Formula, Symmetry, Theory, Volume per atom [Å³ per atom]
Al3As2P, Cmc21, MACE-MPA-0 (machine-learned potential), 23